DFT results

Calculations on In3Al2As4Sb (space group R3m) with hybrid DFT (HSE06) yield a volume of 27.4 Å³ per atom.
With MS2, we obtain for Ga₂H₂IBr₃ (space group P3m1, trigonal) a density of states within about 0.2 eV of the Fermi energy of 0.310 states/eV per atom.
Calculations on Hf₃NbTa₄Ge₄ (hafnium niobium tantalum germanide) (space group Amm2, orthorhombic) with rev-vdW-DF2 (remark: doubtful: it includes the strain energy of another functional's geometry) yield a HfTaGe–NbTaGe mixing energy (I4/mmm endmembers as reference) of -10.62 meV per atom.
With r²SCAN+rVV10, we obtain for TiAgAl intermetallic (space group P6₃/mmc, hexagonal) a formation energy of -0.16 eV/atom.
With DD-RSH-CAM+SOC, we obtain for KLaS2 (space group R-3m) (+1.5% uniaxial strain along [1-100]) a calculated smallest direct gap of 4.505 eV.
With r²SCAN+D3(BJ), we obtain for NbRh₂Cu intermetallic (space group Fm3̄m, cubic) a volume of 14.0 Å³ per atom.
Calculations on GeSi₁₀C (space group P3m1, trigonal) (under biaxial strain of -2% in the (0001) plane) with AM05 yield a strain energy per atom of 9.769 meV per atom and a mean in-plane stress (negative in compression) of -4.316 GPa.
Calculations on Sr₃W₂O₉ (strontium tungsten oxide) (space group R3̄m, rhombohedral) with MACE-MPA-0+D3(BJ) (machine-learned potential) yield a c44 of 56.13 GPa, a highest Γ-point phonon frequency of the simulation cell of 889.6 cm-1, a Poisson's ratio (Hill) of 0.272, a vL (polycrystal) of 5.510 km/s, a transverse acoustic velocity vT in polycrystalline form of 3.082 km/s and a Debye temperature derived from elastic moduli of 432.5 K.
Calculations on SeS (space group P1) (+3% biaxial strain in the (010) plane, other dimensions held) with HSEsol yield a calculated smallest direct gap of 2.576 eV.
Calculations on TiCuGaAl intermetallic (space group Pmmm, orthorhombic) with PET-OMAD-S (machine-learned potential) yield a volume of 14.1 Å³ per atom.
Calculations on MnInGaTe₄ (manganese indium gallium telluride) (space group I4̄, tetragonal) with DFT (r2SCAN) (remark: not the ground state) yield a net magnetic moment μ of 0.71 Bohr magnetons per atom.
Calculations on MnCuZn₆ intermetallic (space group P4/mmm, tetragonal) (under biaxial strain of +1% in the (001) plane) with DFT-PBEsol (remark: doubtful: it relaxed to a cell whose proportions differ from the given one's by over 8%) yield a volume of 13.1 Å³ per atom.